First-principles data

formula & method & remark & shortest Sn-Sn distance [Å] \\
\hline
(314) twin/matrix interface in β-Sn & r²SCAN & r2SCAN puts another bulk phase lower; a lower structure may exist; may depend on the cell's size & 2.93 \\